| Formula | Symmetry | Theory | Bulk modulus [GPa] |
|---|---|---|---|
| HgNbTa2 | P4/nmm, tetragonal | r²SCAN | 147 |
| FeB3 | C2/m, monoclinic | r²SCAN | 259 |